{"compound": "Ca2O2BrCl2", "space_group": "No. 12", "method": "DFT (PBEsol)", "remark": "doubtful: the cell and its end members may not have kept one structure", "ΔH_mix relative to Ca2O2Cl3 (C2/m) and Ca2O2Br3 (C2/m) [meV/atom]": -21.20}